Simulation summary

At the HSE level, Mg on Si's site next to N on C's site in 4H-SiC (space group P63mc) (4H polytype, charge 0, spin 1/2, on the hexagonal site of C and the quasi-cubic site of Si, about C1 symmetry, nucleus: Si with 4 C at 1.85 to 1.88 Å, 1.85 Å from the atom with the most spin, mean of 2 alike) shows a net spin on the atom (in its Voronoi cell) of 0.005 electrons, a net s spin on the atom (in its PAW sphere) of -0.003 electrons, a net p spin on the atom (in its PAW sphere) of -0.006 electrons and a net d spin on the atom (in its PAW sphere) of 0.011 electrons.
At the HSE level, Nb on Hf's site next to Sc on Hf's site in monoclinic HfO2 (space group P21/c) (charge +1, spin 1/2, about C1 symmetry, nucleus: Hf with 7 O at 2.03 to 2.23 Å, 2.15 Å from the atom with the most spin) shows a net spin on the atom (in its Voronoi cell) of -0.012 electrons, a net s spin on the atom (in its PAW sphere) of -0.001 electrons, a net p spin on the atom (in its PAW sphere) of -0.001 electrons and a net d spin on the atom (in its PAW sphere) of -0.013 electrons.